First-principles data

TASK gives substitutional nitrogen on the oxygen site with additional hydrogen in the vicinity of the amorphous Al$_{2}$O$_{3}$/bixbyite In$_{2}$O$_{3}$(001) interface (2.5 Å deep in bixbyite-phase In$_{2}$O$_{3}$, relative to interface 1) (remark: one site in one model; a metastable level in HSE06; the passivant doesn't stay bonded at the defect; includes a wider rearrangement of the stack; an unsure charge correction; its depth differs with its charge; the same calculation in HSE06 missed its lab check) a transition level above valence band of bixbyite In2O3 (+5/+4) of 1.56 eV and a transition level above valence band of bixbyite In2O3 (+4/+3) of 1.54 eV.